Task: estimate the DFT (r2SCAN) result for MnAu (Pm-3m) (remark: not the ground state).
Answer: magnetic moment per atom 2.16 μB per atom

Q: What does DFT-PBE give for AgAu4Sn (P-6m2, No. 187)?
A: The cell volume per atom is 19.2 Å^3/atom.

Q: What does DFT-PBEsol give for Li2CdSnGe2 (R3m)?
A: The formation enthalpy is -0.20 eV per atom.

Q: What does PBE+U give for Co5AgF12 (Cmmm, No. 65)?
A: The maximum atom-resolved spin moment is 2.840 μ_B.

Experiment gives Pt (Fm-3m) a shear modulus of 64 GPa (fcc), a Young's modulus of 168 GPa (293 K), a C11 of 346.7 GPa (single crystal, 300 K) and a C12 of 251 GPa (cubic, single crystal, 298 K).
Q: What does DFT-PBEsol give for face-centered cubic Pt?
A: The DOS near EF (about ±0.2 eV) is 1.792 states/eV per atom, the mean carrier speed at the Fermi energy is 4.248 10⁵ m/s, the modulus of rigidity (Hill average) is 68.45 GPa, the Hill Young's modulus EH is 190.0 GPa, the C11 is 350.8 GPa and the C12 is 249.6 GPa.

Task: estimate the MEAM (force field) result for MnCoNi6 (Pmm2, No. 25) (uniaxial strain ε = -1% along [010]).
Answer: cell volume per atom 11.1 Å^3/atom

Q: What does DFT (r2SCAN) give for an atomically thin sheet of ScBCO (using the GaBCO cell parameters) (remark: doubtful)?
A: The conduction band minimum below the vacuum level is 4.53 eV.

Q: What does PET-OMAD-S (machine-learned potential) give for Ba2BiTaO6 (I4/m, No. 87) (uniaxial strain ε = -1.2% along [001])?
A: The cell volume per atom is 15.5 Å^3/atom.

Task: estimate the DFT (LDA) result for Si3C2 (R3m, No. 160).
Answer: DOS near EF (about ±0.2 eV) 0.155 states/eV per atom

Q: What does PBE+D3(BJ) give for MoVS4 (P-3m1, No. 164) (uniaxial strain ε = -1% along [1-100])?
A: The cell parameter a is 3.122 Å, the lattice parameter c is 23.67 Å, the ρ is 4.546 g/cm^3, the average nearest-neighbor distance is 2.361 Å, the shortest V–neighbor distance in the first coordination shell is 2.331 Å and the longest V–X distance (X = first-shell neighbor) is 2.343 Å.

Q: What does DFT-PBEsol give for ordered Sn0.5Ge0.5Se0.5Te0.5 (Amm2, No. 38) (-1.5% biaxial strain parallel to (001))?
A: The energy difference ΔE with respect to the unstrained lattice is 6.309 meV per atom and the mean in-plane stress (negative in compression) is -2.551 GPa.

Q: What does DFT-PBEsol give for ordered Sn0.25Si0.25Ge0.5 (I-42d, No. 122) (-1% biaxial strain parallel to (001))?
A: The calculated Eg (direct) is 0.484 eV.